Calculations on ilmenite FeTiO3 [R-3] with r2SCAN yield a binding energy per atom relative to free atoms of 6.12 eV per atom.
Calculations on tetragonal spinel lithium zinc niobate with r²SCAN+rVV10 yield a binding energy per atom relative to free atoms of 5.57 eV per atom.
With r2SCAN, we obtain for BaTiSi3O9 [P-6c2] a binding energy per atom relative to free atoms of 6.49 eV per atom.
In the lab, SrS (Fm-3m) shows a cohesive energy of 910 kJ/mol (heats of formation). Calculations on rock-salt SrS [Fm-3m] (on the r2SCAN+rVV10 structure) with RPA yield a binding energy per atom relative to free atoms of 4.62 eV per atom.
Calculations on HgIn2S4 [Fd-3m] with r2SCAN yield a binding energy per atom relative to free atoms of 3.07 eV per atom.
Calculations on YAu₂ [No. 139] with r2SCAN yield a binding energy per atom relative to free atoms of 4.56 eV per atom.
With r2SCAN, we obtain for Sr2PbO4-type cadmium orthostannate a binding energy per atom relative to free atoms of 3.92 eV per atom.
Calculations on Sr2CdGe2OS6 [P-421m] with r2SCAN yield a binding energy per atom relative to free atoms of 4.16 eV per atom.